formula	symmetry	method	result
K₃AlO₃	C2/m	r2SCAN	crystal density 2.66 g/cm^3; decomposition energy (negative if stable) -20 meV per atom; atomisation energy per atom 4.27 eV atom⁻¹
Y₃AsS₂	P3̄m1	r2SCAN	crystal density 5.04 g/cm^3; decomposition energy (negative if stable) 9 meV per atom; atomisation energy per atom 5.65 eV atom⁻¹; D(EF) 0.35 per eV per atom
Sc₃MgRu₂	P4/mmm	r2SCAN	crystal density 5.29 g/cm^3; decomposition energy (negative if stable) -7 meV per atom; atomisation energy per atom 4.89 eV atom⁻¹; D(EF) 0.60 per eV per atom
AgCuZnSiTe₄	I4̄	r2SCAN	crystal density 5.71 g/cm^3; decomposition energy (negative if stable) 1 meV per atom; atomisation energy per atom 2.98 eV atom⁻¹
Ni7Ru	Fm-3m	OFR2	crystal density 9.79 g/cm^3; D(EF) 1.55 per eV per atom
Ho₂IrGe	P2₁/m	r2SCAN	crystal density 11.29 g/cm^3; decomposition energy (negative if stable) 19 meV per atom; D(EF) 0.65 per eV per atom
Cd₈Zn₂₃PdTe₃₂	P4̄2m	r2SCAN+rVV10	crystal density 5.77 g/cm^3; decomposition energy (negative if stable) 34 meV per atom; atomisation energy per atom 2.58 eV atom⁻¹; D(EF) 0.00 per eV per atom
Hf₃C₂O	C2/m	r2SCAN	crystal density 12.96 g/cm^3; decomposition energy (negative if stable) 43 meV per atom; atomisation energy per atom 7.91 eV atom⁻¹; D(EF) 0.24 per eV per atom